Calculated properties

[r2SCAN+rVV10] Na2Li2MgZnTe4 in No. 8, +1.2% [010] uniaxial strain: CBM effective mass = 0.20 mₑ
[HSE06+D3] C3H2F6O4S2 in No. 4 (remark: doubtful): CBM effective mass = 3.08 mₑ
[LAK] Li2SnGeS4 in Cm, -1.5% biaxial strain in the (100) plane (remark: doubtful): CBM effective mass = 0.57 mₑ
[DFT (PBEsol)] PtO2, 2D form, at the lattice parameters of SnO2 (remark: doubtful): CBM effective mass = 2.47 mₑ
[r2SCAN meta-GGA] In4SiO8 in C2/m, at 8 GPa: CBM effective mass = 0.24 mₑ
[r2SCAN+rVV10] PbSiO3 in Pmmn, on the lattice of PbCO3 (remark: doubtful: two programs disagree under rev-vdW-DF2): CBM effective mass = 0.96 mₑ
[DFT (PBEsol)] dolomite-type CdMgC2O6 in No. 148: CBM effective mass = 0.92 mₑ
[DFT (PBEsol)] MgBi2O4 in No. 12, P = 6 GPa (remark: doubtful): CBM effective mass = 0.74 mₑ
[MGGAC] BiAsS3 in No. 160: CBM effective mass = 0.38 mₑ
[r2SCAN+D3(BJ)] C2Cl6Br5SeTa in No. 36 (remark: doubtful): CBM effective mass = 2.26 mₑ
[MGGAC] Ag3LaGa2O6 in No. 12, +2% [100] uniaxial strain: CBM effective mass = 0.42 mₑ
[DFT-LDA] La2Te2S in R-3m, +3% biaxial strain in the (0001) plane: CBM effective mass = 0.71 mₑ
[DFT-LDA] InB3N4 in Cm (remark: doubtful: the gap is so narrow that the bands may be inverted): CBM effective mass = 0.24 mₑ
[vdW-DF2] CuMnO2 in P-1, +2% uniaxial strain along [100]: CBM effective mass = 1.13 mₑ
[PBEsol+D3(BJ)+SOC] Rb2AgCuTe2 in No. 187, at the lattice parameters of K2AgCuTe2: CBM effective mass = 0.07 mₑ
[HSE03] Li2SrSe2 in No. 164: CBM effective mass = 0.60 mₑ
[HSE06 hybrid DFT] Ba2Cu2Cd2Te5 in No. 1, P = 1.5 GPa: CBM effective mass = 0.35 mₑ
[rev-vdW-DF2] ScHSSe in No. 36, biaxially strained by +1% in the (010) plane: CBM effective mass = 0.92 mₑ
[mBJ] Sr2AuAsO6 in No. 12, biaxially strained by -0.75% in the (010) plane: CBM effective mass = 2.63 mₑ
[AK13] Ca3GeO5 in No. 215: CBM effective mass = 0.76 mₑ
[r2SCAN+D3(BJ)] C4H9PO4S in No. 7, ε = +3% along [001], all other strain components zero (remark: doubtful): CBM effective mass = 3.43 mₑ
[DFT (PBEsol)] CaHgPH in No. 166: CBM effective mass = 0.06 mₑ
[DFT (PBEsol)] Ga4TeSeS2, 2D form, +1.5% uniaxial strain along the shortest lattice vector: CBM effective mass = 0.21 mₑ
[DFT (PBEsol)] SrGeF in No. 166: CBM effective mass = 0.08 mₑ